Simulation summary

Compound; Space group; System; Functional; Remark; Result
(101) face of alpha-cristobalite SiO2 with 2.4 O-bound trimethylsilyl groups and 2.4 OH groups per square nanometre; -; "surface C atom (bonded to 4 H; 0.7 Å above the adsorbate-free surface's top heavy atom) beside reacted atomic H (turned into CH4 (with CH3 from the slab, with no bond to the surface)), surface concentration Γ = 0.61 nm⁻²"; PBEsol ΔSCF on r²SCAN+rVV10 geometries; "its lab check passed, but had no case like this; one of several forms of this termination; other products may be lower"; C 1s binding energy (referenced to the vacuum level of the adsorbate-free surface, calibrated to one measured line) 289.68 eV
monoclinic hafnium oxide; P21/c, #14; Sc at the Hf position (ScHf); DD-RSH-CAM; this charge state isn't settled; "Sc–O nearest-neighbour bond length for charge +3 2.00 Å; distance of the Sc atom from the lattice site, charge +3 0.57 Å"